When monoclinic BiSbSeTe₂ [#6] is calculated with r2SCAN+D3(BJ) (remark: doubtful), the hole mass (harmonic mean over directions) is 0.180 m_e.